An As–Mg defect pair (As_{N}–Mg_{Ga}) in wurtzite GaN (charge 0, spin 1/2, about C3v symmetry, nucleus: As with 3 Ga at 2.28 to 2.29 Å and 1 Mg at 2.52 Å, part of the defect and with the most spin) was studied in HSE06, where its arsenic-75 quadrupolar coupling constant CQ equals 225 MHz, its EFG asymmetry (Vxx − Vyy)/Vzz equals 0.00, its Voronoi spin population of the atom equals 0.525 electrons, its atomic s spin population ρs (PAW sphere) equals 0.010 electrons and its local p-channel spin population (PAW-sphere projection) equals 0.307 electrons. An Ir interstitial defect in zinc-blende GaAs in F-43m (charge +2, spin 1/2, about Cs symmetry, nucleus: As with 1 Ir at 2.44 Å and 3 Ga at 2.48 Å, 2.44 Å from the atom with the most spin) was studied in r²SCAN on HSE06 geometries, where its arsenic-75 quadrupolar coupling constant CQ equals 18.2 MHz and its Voronoi spin population of the atom equals 0.131 electrons.